When a neutral V_Ti center (site 2 of 2) in TaTi3Se8 (space group P-3m1, #164) (relative to the pure elements, supercell of 36 atoms) is calculated with PBE+D3(BJ), the formation energy is 5.9 eV.
We ran MACE-MPA-0 (machine-learned potential) on a neutral V_Sb center (next to 2 Ga and 2 In) in ordered In0.25Ga0.75Sb0.75As0.25 (space group Amm2, #38) (relative to the pure elements, supercell of 32 atoms) and found that its formation energy is 1.3 eV.
We ran DFT-PBE on a neutral V_N center (site 4 of 4) in Sc2InN3 (space group P-3m1, #164) (relative to the pure elements, supercell of 36 atoms) and found that its formation energy is 1.2 eV.
When a neutral Vac_Si center in VNiSi (space group F-43m, #216) (relative to the pure elements, supercell of 24 atoms) is calculated with DFT-PBEsol, the formation energy is 3.1 eV.